Formula	Symmetry	Case	Method	Remark	Formation energy [eV]
HfMgPt14	#123	neutral missing Pt atom (VPt) (site 1 of 5), 32-atom supercell, referenced to the pure elements	DFT-PBEsol	-	0.93
IrB3	P63/mmc	neutral B vacancy (4-fold site), 32-atom cell, Ir-rich	DFT (LDA)	doubtful: it includes the strain energy of another functional's geometry	0.81
Nb3CN2	P-6m2	neutral Nb vacancy (site 3 of 3), 48-atom cell, from the pure elements	r2SCAN+SOC	doubtful: it includes the strain energy of another functional's geometry	4.10
CsCO3	R-3c	neutral Cs vacancy, 40-atom cell, from the pure elements	DFT-PBEsol	doubtful: the cells may be in different spin or electronic states, so their differences needn't come from the stated change	3.54
CoNi7Ge4	Pm	neutral Ni vacancy (site 5 of 7), 24-atom cell, from the pure elements	DFT-PBEsol	-	0.78
CNSc3Sn	#164	neutral Sc-on-Sn antisite (ScSn), 36-atom supercell, referenced to the pure elements	DFT (r2SCAN)	-	1.28
ordered Ga0.75Al0.25As0.5Sb0.5	#35	neutral Al-on-As antisite (AlAs), 32-atom supercell, referenced to the pure elements	r2SCAN+D3(BJ)-ATM	-	2.48
Ca3S8Sc3Zn	#166	neutral Zn-on-Sc antisite (ZnSc), 60-atom supercell, referenced to the pure elements	hybrid DFT (HSE06)	doubtful: it includes the strain energy of another functional's geometry	3.07
Co2CuRu	#123	neutral Ru-on-Cu antisite (RuCu), 32-atom supercell, referenced to the pure elements	MACE-MPA-0 (machine-learned potential)	-	-0.43
Au4In3Sb	I4/mmm	neutral Au-on-Sb antisite, 32-atom cell, from the pure elements	DFT-PBEsol	doubtful	0.70
Ca3CuO6Rh	#15	neutral Li interstitial defect (Li_i), 44-atom supercell, referenced to the pure elements	vdW-DF2	doubtful: it includes the strain energy of another functional's geometry	-1.40
ordered Ba0.5Sr0.5Al2	#216	neutral missing Ba atom (VBa), 24-atom supercell, referenced to the pure elements	hybrid DFT (HSE06)	doubtful: it includes the strain energy of another functional's geometry	2.03
HfN6Zr5	#187	neutral Zr-on-Hf antisite (ZrHf), 48-atom supercell, referenced to the pure elements	PET-OMAD-S (machine-learned potential)	-	-0.05
Mo2PtTi3	#123	neutral H interstitial defect (H_i), 24-atom supercell, referenced to the pure elements	r2SCAN+D3(BJ)-ATM	-	-0.39
CoGaMnNb	#216	neutral missing Co atom (VCo), 32-atom supercell, referenced to the pure elements	SevenNet-l3i5 (machine-learned potential)	-	0.72
AgCaLaSe3	#63	neutral Se-on-Ag antisite (SeAg), 36-atom supercell, referenced to the pure elements	DFT-PBEsol	doubtful: the cell's symmetry or starting geometry may have kept it from a lower structure	1.58
Al7Y3Zn4	#2	neutral missing Zn atom (VZn) (9-fold site), 28-atom supercell, referenced to the pure elements	DFT-PBEsol	-	1.20
Ba2Ga3Si	#187	neutral native Ba interstitial (Ba_i), 24-atom supercell, referenced to the pure elements	DFT (LDA)	doubtful: it includes the strain energy of another functional's geometry	1.52
CdZr	#129	neutral missing Cd atom (VCd), Cd-rich limit, 36-atom supercell	MACE-MPA-0 (machine-learned potential)	-	1.21
Nb2S8VW	#25	neutral vanadium-on-Nb antisite (site 2 of 2), 24-atom supercell, referenced to the pure elements	HSE06+D3(BJ)	doubtful: it includes the strain energy of another functional's geometry	-0.27
MgTe7Zn6	#160	neutral missing Te atom (VTe) (site 3 of 7), 42-atom supercell, referenced to the pure elements	AM05	doubtful: it includes the strain energy of another functional's geometry	3.16
ordered Zr0.5Ti1.5CS	#156	neutral missing C atom (VC) (next to 6 Ti), 32-atom supercell, referenced to the pure elements	DFT-PBEsol	-	2.82
Ga2Al6N7P	P3m1	neutral Al-on-Ga antisite (next to 4 N), 48-atom cell, from the pure elements	PET-OMAD-S (machine-learned potential)	-	-1.71
PbCdSTe	Pmm2	neutral Cd-on-Te antisite (next to 2 Cd and 4 Pb), 32-atom cell, from the pure elements	rev-vdW-DF2	doubtful: it includes the strain energy of another functional's geometry	1.08